Computed values

As2 Ga3 P1 (P3m1), neutral Va_P defect, vs. pure elements, 24 atoms/cell / MACE-MPA-0+D3(BJ) (machine-learned potential) / E_f: 2.68 eV
Cr2 Se1 Te1 (P4mm), ultrathin sheet, layer count 1 / DFT (PBEsol) / maximum atom-resolved spin moment: 0.424 μ_B
Al5 N2 P3 (R3m), (11-20) facet, film thickness 5.4 Å / hybrid DFT (HSE06) / calculated band-gap energy: 1.41 eV
HfZrO₄ (HZO) (Cmmm), Cu_Zr defect, on 1 of 4 sublattice sites / HSEsol (remark: doubtful) / total spin moment ms of the cell: 0.000 μ_B / maximum atom-resolved spin moment: 0.045 μ_B
Li1 Nb1 S3 (R3c), (11-20) facet, film thickness 6.3 Å / DFT (PBE) / ionization energy: 6.11 eV
Al2 As1 Ga1 P2 (P3m1) / revPBE+D3(BJ) (remark: doubtful: it includes the strain energy of another functional's geometry) / formation enthalpy: -0.42 eV per atom
Ge6 Hf3 Ni7 Zr1 (R-3m) / DFT (r2SCAN) / calculated band-gap energy: 0.00 eV
15R-silicon carbide, neutral Hᵢ defect, periodic cell with 40 atoms / AM05 / calculated largest energy gap near the Fermi level: 1.390 eV / calculated E_LUMO − E_HOMO: 0.000 eV; vs experimental value: undoped SiC (15R, R3m): band gap 3.02 eV (0 K, indirect)
SnSe (tin selenide), ultrathin sheet / HSE06@PBE / ionization energy: 4.33 eV
tetragonal tungsten trioxide (P4/ncc), (100) facet, film thickness 7.9 Å / DFT (PBE) / electron affinity (EA): 6.95 eV; vs experimental value: WO3 (P21/c): electron affinity 6.4 eV
Co1 Ni1 Si4 (Pmmn), (100) facet, film thickness 7.5 Å / DFT-LDA / D(E) averaged from about 0.2 eV below to about 0.2 eV above EF: 0.403 states/eV per atom
1T-nickel ditelluride (P-3m1) / DFT-LDA / D(E) averaged from about 0.2 eV below to about 0.2 eV above EF: 0.575 states/eV per atom / Fermi-surface average of vF: 5.596 10⁵ m/s
MoSe2, V substituting for Mo in a sheet, 14.3% V / DFT-LDA (remark: doubtful: the moment doesn't fit the electron count, so bands are partly filled on this k-mesh) / total spin moment ms of the cell: 0.555 μ_B / maximum atom-resolved spin moment: 0.224 μ_B
Ba1 Mo1 O4 Sr1 (I4mm) / DFT (r2SCAN) / D(E) averaged from about 0.4 eV below to about 0.4 eV above EF: 0.365 states/eV per atom
W2Mo (I4/mmm), (001) surface, 14.2 Å film / DFT (PBEsol) / ⟨dNN⟩: 2.676 Å / film thickness (nucleus to nucleus): 12.26 Å / smallest interatomic separation: 2.618 Å
C1 N1 Nb1 W1 (P3m1), (11-20) facet, film thickness 4.4 Å / r2SCAN+SOC / D(E) averaged from about 0.2 eV below to about 0.2 eV above EF: 0.723 states/eV per atom
Al3 Ga3 Ni2 Pt2 (Pm) / DFT-LDA / formation enthalpy: -0.68 eV per atom
B3 N1 P2 (Imm2), (100) facet, film thickness 7.5 Å / DFT (r2SCAN) / ionization energy: 5.82 eV
B1 Ge1 Li1 O4 (I-4) / HSE06@PBE / calculated smallest valence-to-conduction band gap at the same k-point: 6.704 eV
HfZrSe2Te2 (C2/m), sheet, 1 layer / PBE+D3(BJ) / formation enthalpy: -0.97 eV per atom
Sc2 Se1 Te2 (P-6m2), (11-20) facet, film thickness 6.5 Å / PET-OMat-S (machine-learned potential) / specific surface energy: 0.54 J/m²
cristobalite-type boron arsenate, neutral B_As defect, periodic cell with 30 atoms / DFT (r2SCAN) / total spin moment ms of the cell: 2 μ_B / maximum atom-resolved spin moment: 0.410 μ_B
W2SSe3 (C2/m), sheet, 2 layers / GLLB-SC (remark: doubtful) / CBM effective mass: 0.50 m0
GaAlNP (P3m1), (11-20) surface, 5.2 Å film / HSE03 / calculated smallest valence-to-conduction band gap at the same k-point: 2.051 eV
Bi2 Mn1 Te4 (R-3m), ultrathin sheet, number of layers: 2 / revTPSS / maximum atom-resolved spin moment: 4.193 μ_B
Al1 N4 Sc1 Y2 (Cm) / DFT (PBE) / CBM effective mass: 0.38 m0
Mn1 Ni1 P1 (Pnma), (010) facet, film thickness 5.2 Å / DFT (PBE) / ⟨dNN⟩: 2.267 Å / film thickness (nucleus to nucleus): 3.703 Å / smallest interatomic separation: 2.178 Å
ScIn2GaO6 (R3) / DFT (PBE) / direction-averaged optical dielectric constant: 4.821 / n_avg (long-wavelength limit, mean over directions): 2.196 / refractive index difference ne − no: -0.064
zinc-blende InAs (F-43m) / DFT (PBEsol) / bulk modulus: 56 GPa; vs experimental value: bulk modulus 60 GPa (zincblende)
rutile hafnium oxide, (110) facet, film thickness 6.9 Å / DFT (r2SCAN) / electron affinity (EA): 3.25 eV; vs experimental value: HfO2 (phase not stated): electron affinity 2.5 eV
As5 Ga2 In3 (Cm), neutral Va_As defect (site 4 of 5), periodic cell with 40 atoms / DFT (r2SCAN) (remark: doubtful) / total spin moment ms of the cell: 0.111 μ_B / maximum atom-resolved spin moment: 0.008 μ_B
C1 N5 Ti6 (P-1), P_N defect (site 1 of 3), on 1 of 10 sublattice sites / DFT-LDA (remark: doubtful: it includes the strain energy of another functional's geometry) / substitution energy E_sub: 4.62 eV